First-principles data

Calculations on monoclinic CaV2O6 in C2/m (ISPIN = 1) with r²SCAN yield a formation energy of -2.81 eV/atom. Experimentally, CaV2O6 (C2/m) has a formation enthalpy of -2.683 eV/atom (298 K). Calculations on tetragonal Al17Mo4S32 in P-4m2 with r²SCAN yield a theoretical band gap of 0.22 eV. With r²SCAN, we obtain for trigonal Cs2Sr2W2O9 in P-3m1 a volume of 15.2 Å³/atom. Calculations on monoclinic Zn3VSiN5 in P21 with HSE yield a theoretical least direct gap of 3.45 eV. With r2SCAN+rVV10, we obtain for Cs2RbAuGe4 in Pmn21 a formation energy of -0.33 eV/atom. With r²SCAN, we obtain for orthorhombic ZrTi2N in Cmmm a formation energy of -1.11 eV/atom. With r²SCAN, we obtain for cubic Yb3TlC in Pm-3m a volume of 23.3 Å³/atom. Calculations on cubic KBaPb6 in Fm-3m with r2SCAN+rVV10 yield a net magnetic moment of 0.00 μB/atom.